Calculated properties

HSE06@PBE predicts that a neutral P-on-As antisite (next to 2 Al and 2 Ga) in GaAl3P2As2 (space group P1) (32-atom cell) has a calculated widest gap near the Fermi level of 2.149 eV and a calculated gap between filled and empty levels of 2.149 eV.